Simulation summary

When the gas-phase protolysis GeCl3OCH3 + CH3OH → GeCl2(OCH3)2 + HCl is calculated with ωB97M-V//ωB97X-D3(BJ), the transmission coefficient κ (Eckart tunneling, highest TS, 100 °C) is 1, the transmission coefficient κ (Eckart tunneling, highest TS, 200 °C) is 1, the transmission coefficient κ (Eckart tunneling, highest TS, 300 °C) is 1 and the transmission coefficient κ (Eckart tunneling, highest TS, 400 °C) is 1.
When the reaction Si-O + HF → Si-F + H-O of one molecule with one Si-O bond in non-crystalline CaMgSi2O6 (attack on Si bonded to 4 O, cleaving one typical 1.65 Å bond to O that bridges 2 Si at 121°) is calculated with rev-vdW-DF2 on r2SCAN+rVV10 geometries (remark: the same calculation in r2SCAN+rVV10 missed its lab check on reaction energies; a learned potential made the glass; other bonds change too; the search is unsure in glasses with a metal), the energy of reaction from the separated gas molecule and glass, negative when energetically favored is 0.42 eV.
When Mg on Al's site next to Y on Al's site in wurtzite AlN (space group P63mc) (charge 0, spin 1/2, about Cs symmetry, nucleus: N with 3 Al at 1.85 to 1.88 Å and 1 Y at 2.14 Å, 3.7 Å from the atom with the most spin, mean of 2 alike) is calculated with r2SCAN on HSE06 geometries (remark: in a test radical the isotropic part was over 25% off the all-electron value), the isotropic part of the nitrogen-14 hyperfine tensor is 1.61 MHz and the ¹⁴N dipolar HFCC A_dip (A∥ = A_iso + 2A_dip) is 1.69 MHz.
When a near-interface interstitial H atom in the Al2O3-on-Al0.25Ga0.75N(0001) stack (5.0 Å into the Al0.25Ga0.75N from interface 2, the N face, (000-1), of Al0.25Ga0.75N against Al2O3, bonded to 1 N at charge +1, bonded to 1 Al + 2 Ga at charge -1) is calculated with HSE06 hybrid DFT (remark: one site in one model; this method missed its lab check), the thermodynamic charge transition level ε(+1/-1) referenced to the Al0.25Ga0.75N valence band maximum is 2.99 eV, the depth of the (+1/-1) level below the Al0.25Ga0.75N conduction band minimum is 0.73 eV, the (+1/-1) charge transition level above the VBM of amorphous Al2O3 is 4.03 eV and the Ec − E(+1/-1), amorphous Al2O3 is 1.41 eV.
When the aqueous-phase reaction of OH⁻ with Si(SiH3)F2-SiH3 (Si cluster model) that breaks the Si-Si bond (etchant 1 mol dm⁻³, 1 additional explicit solvent water, associative mechanism) is calculated with DLPNO-CCSD(T)/CBS//B3LYP-D4 plus ωB97M-V/SMD solvation (remark: this method missed its lab check; no saddle was found, so a constrained structure stands in for it; in ωB97M-V/SMD it lies below a neighboring minimum, so is no barrier from that side; with so few waters the separated reactants lie too high, so the etchant seems too reactive), the G_rel of the Si–O bond-forming, H-transfer transition state TS1 (25 °C, zero at separated reactants) is 29.6 kJ mol⁻¹.
When a substitutional Ta impurity at the Hf site adjacent to a substitutional Y impurity at the Zr site in ordered Hf0.5Zr0.5O2 (space group Pc) (polar orthorhombic phase, Hf and Zr in alternate (001) planes, charge +1, spin 1/2, about C1 symmetry, nucleus: Zr with 7 O at 1.98 to 2.32 Å, 3.1 Å from the atom with the most spin) is calculated with HSE06 hybrid DFT (remark: a lower, rearranged state exists; the isotropic part lacks core polarization), the ⁹¹Zr anisotropic hyperfine coupling constant b (A∥ = a + 2b) is -0.28 MHz.
When a substitutional N impurity at the C site adjacent to a substitutional Ti impurity at the Si site in 4H-SiC (4H polytype, charge 0, spin 1/2, on the hexagonal site of C and the quasi-cubic site of Si, about Cs symmetry, nucleus: N with 3 Si at 1.83 Å and 1 Ti at 2.11 Å, part of the defect, 2.11 Å from the atom with the most spin) is calculated with r2SCAN on HSE06 geometries (remark: in a test radical the isotropic part was over 25% off the all-electron value), the isotropic part of the nitrogen-14 hyperfine tensor is 0.09 MHz and the ¹⁴N dipolar HFCC A_dip (A∥ = A_iso + 2A_dip) is 0.82 MHz.
We ran r2SCAN meta-GGA on cubic BAs (space group F-43m) (tensile loading in the [210] direction, uniaxial stress state) and found that its transverse strain along [001] at 1% tensile strain is -0.2 %, its transverse strain along [001] at 2.5% tensile strain is -0.5 %, its transverse strain along [001] at 5% tensile strain is -1.0 %, its transverse strain along [001] at 7.5% tensile strain is -1.5 %, its transverse strain along [001] at 10% tensile strain is -2.0 % and its transverse strain along [001] at 12.5% tensile strain is -2.5 %.
When the reaction of SiHF(SiH3)2 with HOCl in water to give HCl and SiF(OH)(SiH3)2 (in pure water, 1 M undissociated molecules, continuum solvation only) is calculated with PBE0-D3(BJ)/SMD//B3LYP-D4 (remark: checked against only a few measurements), the change in Gibbs energy on reaction at 25 °C is -341.9 kJ mol⁻¹.
We ran PBE0-D3(BJ)//ωB97X-D3(BJ) on the gas-phase protolysis Sc(Me-amd)Cp2 + HCOOH → Sc(HCOO)Cp2 + HMe-amd (HMe-amd: N,N'-dimethylacetamidine, Me-amd: N,N'-dimethylacetamidinate) (remark: the same calculation in ωB97M-V missed its lab check on transition metals' reaction enthalpies) and found that its enthalpy of reaction at 298 K is -43.4 kJ mol⁻¹.
We ran B3LYP-D4/C-PCM on the second transition state for Si–O bond breaking in SiO2 wet etching by aqueous F⁻ (cluster model SiF3-OSi(OH)3) (1 further explicit water, etchant at 1 mol/L, associative path; at this point: Si-O forms) and found that its Si–O distance to the leaving group is 1.685 Å, its unsigned wavenumber of the imaginary mode is 68 cm-1, its forming Si–O bond distance is 2.784 Å and its angle of the bond being formed to the leaving-group bond is 78 deg.
We ran rev-vdW-DF2 on CH3CH(CH3)NC(CH3)NC(CH3)CH3 adsorbed on Al-terminated NiAl(100) and found that its minimum bond length from adsorbed-species carbon to surface aluminum is 2.18 Å, its minimum bond length from adsorbed-species nitrogen to surface aluminum is 1.88 Å, its longest intra-adsorbate C-C bond length is 1.53 Å and its r_max(C–N), adsorbate-internal bonds is 1.52 Å.